Computed values

* one F atom replacing one O atom in amorphous In-Ga oxide (In:Ga atomic ratio 1:5), average over sites: r2SCAN meta-GGA (remark: a learned potential made the glass; not checked against measurements) reaction energy Er for occupying the vacant O site from ½F2 (charge state going from 0 to +1, electron chemical potential at the CBM, negative if downhill) -4.49 eV, reaction energy Er for occupying the vacant O site from ½F2 (charge state going from +2 to +1, electron chemical potential at the CBM, negative if downhill) -4.94 eV
* hydrogen transfer from adsorbed CH3CHCHC to the Si-terminated TiSi(210) surface (b < c < a setting) to form adsorbed CH2CHCHC: harmonic transition-state theory on optB88-vdW//rev-vdW-DF2 (remark: the same calculation in rev-vdW-DF2 missed its lab check on barriers) log10 k_fwd (s⁻¹) at 200 °C 3.1, log10 k_fwd (s⁻¹) at 300 °C 4.7, log10 k_fwd (s⁻¹) at 400 °C 5.9, log10 of the reverse rate coefficient in s⁻¹ per surface site at 300 °C, for unit coverages of the reacting species 8.1
* gas-phase dissociative electron attachment e⁻ + Ga(NHMe) → Ga + NHMe⁻: B2GP-PLYP-D3(BJ)//ωB97X-D3(BJ) (remark: not checked against measurements) reaction threshold energy from thermochemistry at 0 K 3.03 eV
* an N dangling bond (backed by three Ga) near the interface of Al2SiO5 on GaN(0001), 1.2 Å into the GaN from interface 2, the N face, (000-1), of GaN against Al2SiO5: TASK (remark: one site in one model; the same calculation in HSE06 failed its lab check on Si and SiC) effective U for charge state 0 0.92 eV
* interstitial F atom in the subsurface layers of the Al/Rh-terminated RhAl(110) slab, 1.3 F atoms/nm², lowest-energy site 2.15–4.3 Å below the surface: r2SCAN+rVV10 on rescaled rev-vdW-DF2 geometries (remark: the same calculation in rev-vdW-DF2 missed its lab check on pure metals; reference state: has an imaginary mode, so a lower structure may lie near) energy relative to the F adatom 4.74 eV
* amorphous In-Ga mixed oxide with a molar In-to-Ga ratio of 1:1, O atom (bonded to 4 In; 2.99 Å from the defect) at an O vacancy holding one H (charge +1; as H on metal; the missing O was bonded to 3 In; nearest metals In at 2.0 Å, In at 2.1 Å, In at 2.5 Å, Ga at 3.2 Å and In at 3.5 Å): r2SCAN meta-GGA (remark: not checked against measurements; a learned potential made the glass; without the cell's charged background, about 0.2 eV higher per unit of positive charge; with the core hole its sign may differ) initial-state O 1s core-level binding energy shift relative to the O average in the defect-free film 0.18 eV, initial-state chemical shift of the O 1s XPS binding energy from the same atom's defect-free value 0.12 eV
* coordination of the HO2⁻ anion to [Mn(HO2)2(H2O)4]⁺ in water to yield neutral [Mn(HO2)2(H2O2)(OH)(H2O)2] and release one H2O, ligand, in any protonation state: peroxide: ωB97M-V/SMD//B3LYP-D4 with 12 explicit outer waters (remark: this method missed its lab check; the method's mean absolute error on like measurements is 1.8 log units) log₁₀ K_bind (25 °C) 5.3, standard Gibbs free energy change for the reaction at 25 °C -30.3 kJ/mol
* GaEt3 adsorbed on bare bixbyite In2O3(111), coverage 0.56 per nm², intact: ωB97M-V//r2SCAN+rVV10 (remark: not checked against measurements) adsorbate binding energy Eb (more negative = stronger binding) -1.89 eV
* an O vacancy near the interface of SiO2 on the polar faces of GaN, 3.0 Å into the amorphous SiO2 from interface 1, the Ga face, (0001), of GaN against SiO2, total charge 0, reaction: Si-Si + H2 → Si-H + H-Si: r2SCAN+rVV10 (remark: one path at one site in one model; may include a change elsewhere in the stack; not checked against measurements) activation energy of the forward reaction 2.52 eV, activation energy for the reverse reaction, Ea,r 2.60 eV, reaction energy (negative = exothermic) -0.08 eV
* an isolated pair of neutral Fe and Cd atoms, lowest electronic state found: scalar-relativistic r2SCAN energy of the highest occupied orbital at an internuclear distance of 0.7 Å -4.72 eV, energy of the highest occupied orbital at an internuclear distance of 0.8 Å -4.86 eV, energy of the highest occupied orbital at an internuclear distance of 0.9 Å -4.80 eV, energy of the highest occupied orbital at an internuclear distance of 1 Å -4.95 eV, energy of the highest occupied orbital at an internuclear distance of 1.1 Å -4.77 eV, energy of the highest occupied orbital at an internuclear distance of 1.2 Å -4.23 eV
* bare NiAl(110) surface, Ti atom (bonded to 4 O, and to Ni of the surface) of intact adsorbed Ti(OMe)4, 1.08 nm⁻² coverage: PBEsol ΔSCF on r2SCAN+rVV10 geometries (remark: not checked against measurements; less sure for a transition metal in a compound) core-level Ti 2p3/2 binding-energy shift (relative to Ti bonded to 4 O in gaseous Ti(OMe)4, after adding the adsorbate-free surface's work function) -2.10 eV
* polar o-ZrO2 with 6.25% of the cations replaced by Ge, (111)-oriented film, ε = +1% (biaxial), one Zr30Ge2O64 special quasirandom structure, monodomain, x1 along the long cell axis, x3 along P referenced to fluorite: DFT (PBEsol) (remark: not checked against measurements) piezoelectric tensor component e33 -1.81 C/m², piezoelectric tensor component e31 -2.44 C/m², piezoelectric tensor component e32 -2.09 C/m², piezoelectric tensor component e15 -0.46 C/m², piezoelectric tensor component e24 0.92 C/m²